crystal	space group	system	functional	remark	result
Nd2MgGeO6	P21/c	-	hybrid DFT (HSE06)	-	high-frequency relative permittivity 3.99; frequency of the softest optical mode at the Brillouin-zone center 95 1/cm; maximum zone-center phonon frequency with LO-TO splitting 712 1/cm
Ta2Co3Ge	P63/mmc	-	DFT (r2SCAN)	-	density ρ 13.07 g/cm³; energy relative to the most stable decomposition products 77 meV per atom; cohesive energy 5.89 eV atom⁻¹; DOS at EF 0.89 per eV per atom
Zr3ON	R-3	-	DFT (r2SCAN)	-	ΔHf -1.95 eV atom⁻¹
half-Heusler DyPdSb	-	-	r2SCANh	-	ΔHf -1.34 eV atom⁻¹
BaTa2O6	Pbam	-	DFT (r2SCAN)	without LO-TO splitting	highest optical phonon frequency at Γ 839 1/cm
Tl3Zr6N4	P63/mmc	-	DFT (r2SCAN)	-	ΔHf -1.21 eV atom⁻¹
Ti2Co2SnTe	I-42d	(103) slab, NSP calculation	DFT (r2SCAN)	-	specific surface energy 1.96 J/m^2
Lu2Re3Al	P63/mmc	He in an interstitial position (He_i)	DFT (r2SCAN)	in a cell of 12 atoms	single-atom helium binding energy in the host -2.92 eV; change in cell volume induced by one extra helium atom 5.7 Å^3
LuCuO2	R-3m	-	hybrid DFT (HSE06)	-	calculated electronic band gap 3.91 eV
LuSiO	R-3m	(0001) slab	RPBE	-	RPBE ΔE_ads(*N) 3.30 eV
GaAl3Sb2As2	C2	-	r2SCAN+rVV10	-	magnetic moment per atom 0.00 μB/atom
Al24Ge5TcO48	P2/m	-	DFT (r2SCAN)	-	density ρ 4.01 g/cm³; energy relative to the most stable decomposition products 21 meV per atom; cohesive energy 6.13 eV atom⁻¹
TiTaNi6	I4/mmm	no spin	DFT (r2SCAN)	-	density ρ 10.29 g/cm³; cohesive energy 5.46 eV atom⁻¹; DOS at EF 0.353 per eV per atom
K2CdTe	Fm-3m	-	r2SCAN+rVV10	-	calculated direct band gap 1.61 eV
W3AlB3	Cmcm	-	DFT (r2SCAN)	-	rigidity modulus 188 GPa; E 466 GPa
TlYZnS3	Cmcm	(010) surface	HSE06, as a correction to r2SCAN+rVV10	-	electron affinity χ calculated with HSE06 1.87 eV